DFT results

[HSE] C40 CrSi2 (P6222): computed smallest direct gap = 1.471 eV [experimental value: smallest direct gap 0.67 eV (optical absorption)]